Mg2CdZnSe3S [Cm] / PBEsol+U (remark: doubtful: it includes the strain energy of another functional's geometry) / energy of mixing from Mg2CdZnSe4 and Mg2CdZnS4 in the I-42m structure 3.328 meV/atom